Crystal, Symmetry, System, Functional, Highest spin magnetic moment among all atomic sites [μ_B], lab value
pyrite CoS2, -, "(001) surface, 5.4 Å thick film", GGA-PBE, 0.800, -
GeSb2Se2Te2, -, "Bi substituting for Te (site 1 of 2) in a sheet, 1 in 8", r²SCAN+rVV10, 0.095, -
LaBi2FeO6, R3, "Cd substituting for Bi (6-fold site), 1 in 6", r²SCAN, 3.889, -
FeTe, No. 67, -2.4% biaxial strain in the (001) plane, HSE, 3.009, "unstrained FeTe (P4/nmm): ordered moment = 2.3 μB (for Fe, approximate)"